r²SCAN + SOC predicts that SnTa3S6 [P6_3/mcm] (remark: The undoped crystal's own electrons and holes change the coefficient by 10 μV/K or more up to 10²¹ per cm³ at 300 K, up to 10²¹ at 600 K and up to 10²¹ at 900 K, and the second set's often at heavier doping and lower temperature too. Those values hang on the overlap, and on giving electrons and holes the same relaxation time. r2SCAN can close a real gap. HSE06 gives these bands no gap) has an undoped Seebeck coefficient at 300 K in the density-of-states scattering model of -1 uV/K, an undoped Seebeck coefficient at 600 K in the density-of-states scattering model of -5 uV/K and an undoped Seebeck coefficient at 900 K in the density-of-states scattering model of -8 uV/K.
r²SCAN + SOC gives electrons in Sr(PF6)F [P-1] a thermoelectric power at 600 K and a carrier density of 1e+18 cm⁻³ of -520 uV/K, a thermoelectric power at 600 K and a carrier density of 1e+19 cm⁻³ of -324 uV/K and a thermoelectric power at 600 K and a carrier density of 1e+20 cm⁻³ of -144 uV/K.
r²SCAN predicts that BaAl2P2 [P2_1/c] (at a temperature of 600 K) has a κph ∥ a of 1.5 W m-1 K-1, a κL,b of 1.7 W m-1 K-1 and a κph ∥ c of 1.9 W m-1 K-1.
r²SCAN gives CuInZrS3 [Cmcm] a ν of the strongest IR band of 148 1/cm, a band strength A of the most intense IR absorption of 1484 km/mol, a sum of IR intensities of 4136 km/mol and a highest polar LO phonon frequency of 328 1/cm.
r²SCAN+U predicts that MgGaMoO4 [Imma] (at 300 K) has a phonon frequency below which 50% of the heat is carried of 77 1/cm and a phonon frequency below which 90% of the heat is carried of 165 1/cm.
r²SCAN and r²SCAN+rVV10 gives AuInTe2 [I-42m] a static dielectric constant κ of 11.3.
r²SCAN + SOC gives Ba8Bi4OF2 [I4/mmm] (remark: The undoped crystal's own electrons and holes change the coefficient by 10 μV/K or more up to 10¹⁹ per cm³ at 300 K, up to 10¹⁹ at 600 K and up to 10²⁰ at 900 K, and the second set's often at heavier doping and lower temperature too. Those values hang on the gap, and on giving electrons and holes the same relaxation time. r2SCAN usually makes a gap too narrow. HSE06 gives these bands a gap of 0.38 eV) an intrinsic σ/τ at 300 K of 0.78 ×10¹⁸ per Ω m s, an intrinsic σ/τ at 600 K of 2.2 ×10¹⁸ per Ω m s and an intrinsic σ/τ at 900 K of 3.6 ×10¹⁸ per Ω m s.
r²SCAN predicts that TiAl2 [I41/amd] has a % change in a per 1% change in cell volume of 0.34 and a percentage change in lattice constant c for a volume change of 1% of 0.32.